According to LAK on r2SCAN geometries, an O atom (of a hydroxyl; neighbours In at 2.18 Å (which has 5 O), In at 2.26 Å (5 O), In at 2.28 Å (5 O); H at 0.999 Å; 1.0 Å from the defect) at interstitial H (charge +1; as a hydroxyl; nearest metals In at 2.5 Å, In at 2.5 Å, Zn at 2.6 Å, In at 2.7 Å and In at 2.7 Å) in reduced-density amorphous InGaZnO$_4$ (ρ = 4.75 g cm⁻³) (remark: such values missed their lab check; a learned potential made the glass) has a ¹⁷O C_Q of -4.71 MHz and an asymmetry η$_Q$ of the quadrupole coupling tensor of 0.38.